{"compound": "Al2AgSc2", "space_group": "#127", "method": "DFT (r2SCAN)", "formation energy [eV/atom]": -0.39}